Computed values

Crystal, Symmetry, System, Method, Remark, Result
B20 RuGe, P213, -0.75% uniaxial strain along [001], PBEsol, -, strain energy Es 0.470 meV per atom; uniaxial tensile stress (negative in compression) -1.216 GPa
tetragonal ZrSeS, "P-4m2, tetragonal", +1% uniaxial strain along [100], PBEsol, -, strain energy Es 0.477 meV per atom; uniaxial tensile stress (negative in compression) 0.641 GPa
tetragonal magnesium manganese silicide (MgMnSi), "P4/nmm, tetragonal", -1.2% uniaxial strain along [001], PBEsol, -, strain energy Es 1.014 meV per atom; uniaxial tensile stress (negative in compression) -1.771 GPa
monoclinic FePSe, "P21/c, monoclinic", -0.75% uniaxial strain along [001], SevenNet-0 (machine-learned potential), -, strain energy Es 0.353 meV per atom; uniaxial tensile stress (negative in compression) -1.041 GPa
hexagonal tin magnesium fluoride (SnMg2F6), "P-62m, hexagonal", +1% uniaxial strain along [0001], PBEsol, -, strain energy Es 0.174 meV per atom; uniaxial tensile stress (negative in compression) 0.814 GPa
monoclinic Zr2N2O, "C2/m, monoclinic", +1% biaxial strain in the (100) plane, PBEsol, -, "strain energy Es 2.579 meV per atom; average in-plane normal stress (+ tensile, − compressive) 3.450 GPa"
orthorhombic magnesium vanadium oxide (Mg2VO3), "Immm, orthorhombic", "+2% uniaxial strain along [010], other dimensions held", PET-OMat-S+D3(BJ) (machine-learned potential), -, strain energy Es 3.845 meV per atom; uniaxial tensile stress (negative in compression) 5.989 GPa
monoclinic ordered W0.5Mo0.5S0.5Se1.5, "Pm, monoclinic", +0.8% uniaxial strain along [010], MACE-MPA-0+D3(BJ) (machine-learned potential), -, strain energy Es 0.772 meV per atom; uniaxial tensile stress (negative in compression) 1.537 GPa
Au3Mg, I4/mmm, +1% uniaxial strain along [001], MACE-MPA-0 (machine-learned potential), -, strain energy Es 0.311 meV per atom; uniaxial tensile stress (negative in compression) 0.569 GPa
rhombohedral CoNi3GeSi3, "R3, rhombohedral", -3% biaxial strain in the (0001) plane, SevenNet-l3i5 (machine-learned potential), -, "strain energy Es 13.07 meV per atom; average in-plane normal stress (+ tensile, − compressive) -5.787 GPa"
orthorhombic intermetallic Co2Ag3Cu3, "Amm2, orthorhombic", +3% shear strain between [010] and [001], EAM (force field), -, strain energy Es 2.445 meV per atom; shear stress τ 1.862 GPa
pyrite-type PbO2, Pa-3, "+3% uniaxial strain along [111], other dimensions held", GAM, -, strain energy Es 6.515 meV per atom; uniaxial tensile stress (negative in compression) 5.320 GPa
rhombohedral hafnium indium carbide (Hf2In2C), "R-3m, rhombohedral", "+3% biaxial strain in the (0001) plane, other dimensions held", r2SCAN, doubtful, strain energy Es 27.95 meV per atom
cubic intermetallic Li2RhGa, "F-43m, cubic", +2.4% biaxial strain in the (001) plane, r2SCAN, doubtful, strain energy Es 5.099 meV per atom
orthorhombic ordered Cd0.6Hg0.4S, "Imm2, orthorhombic", -0.75% biaxial strain in the (001) plane, PBEsol, -, "strain energy Es 0.486 meV per atom; average in-plane normal stress (+ tensile, − compressive) -0.349 GPa"
monoclinic magnesium tin selenide (MgSn5Se6), "C2/m, monoclinic", +5.4% shear strain between [100] and [010], PBEsol, -, strain energy Es 7.043 meV per atom; shear stress τ 1.625 GPa
C15b MgCu4Sn, -, -2.25% uniaxial strain along [001], MACE-MPA-0 (machine-learned potential), -, strain energy Es 1.969 meV per atom; uniaxial tensile stress (negative in compression) -1.899 GPa
monoclinic intermetallic YMn3Ga9, "C2/m, monoclinic", +1.5% uniaxial strain along [001], r2SCAN, doubtful, strain energy Es 1.112 meV per atom; uniaxial tensile stress (negative in compression) 1.428 GPa
monoclinic CaBiSe2Br, "C2/m, monoclinic", +1.5% biaxial strain in the (001) plane, MACE-MPA-0+D3(BJ) (machine-learned potential), -, "strain energy Es 2.698 meV per atom; average in-plane normal stress (+ tensile, − compressive) 0.961 GPa"
rhombohedral perovskite BiAlO3, -, +2% biaxial strain in the (10-10) plane, MACE-MPA-0 (machine-learned potential), -, "strain energy Es 5.066 meV per atom; average in-plane normal stress (+ tensile, − compressive) 3.186 GPa"
B11 TiAu, -, -0.8% uniaxial strain along [001], CHGNet 0.3.0 (machine-learned potential), doubtful: it relaxed to a cell whose proportions differ from the given one's by over 8%, strain energy Es 0.289 meV per atom; uniaxial tensile stress (negative in compression) -0.664 GPa
CoNb6, I4/mmm, +1.5% uniaxial strain along [001], GFN1-xTB (tight binding), -, strain energy Es 1.503 meV per atom; uniaxial tensile stress (negative in compression) 1.257 GPa
tetragonal PbSnO3 (lead metastannate), "I4/mcm, tetragonal", +0.75% biaxial strain in the (001) plane, PBEsol, -, "strain energy Es 1.093 meV per atom; average in-plane normal stress (+ tensile, − compressive) 1.848 GPa"
rhombohedral Pb4GeS2Se3, "R-3m, rhombohedral", -1.5% biaxial strain in the (11-20) plane, PBEsol, -, "strain energy Es 4.212 meV per atom; average in-plane normal stress (+ tensile, − compressive) -1.776 GPa"